| compound | symmetry | case | method | theoretical VBM–CBM gap [eV] |
|---|---|---|---|---|
| tetragonal Zn$_3$Zr$_2$ | P4/mbm | - | DFT-HSE06 | 0.0 |
| tetragonal CaGaPt$_2$Si | P4/nmm | (100) face, thickness t = 6.2 Å | r2SCAN+D3(BJ)-ATM | 0.0 |
| CoPdNi | C2/m | - | r2SCAN+rVV10 | 0.0 |
| tetragonal Hf$_4$MoSi$_4$Ti | P4/m | - | DFT-PBEsol | 0.0 |